First-principles data

Compound, Case, Method, Remark, Highest filled level relative to the wurtzite film's (aligned at the anions) [eV], Lowest empty level relative to the wurtzite film's (aligned at the anions) [eV]
planar-constrained hexagonal h-ZnO with 25% of the cations replaced by Cd, "in-plane cell vectors of the wurtzite phase's (0001) plane scaled by 0% biaxial strain, one special quasi-random Zn36Cd12O48 cell", HSE06 on r2SCAN+rVV10 geometries, not checked against measurements, 0.02, 0.36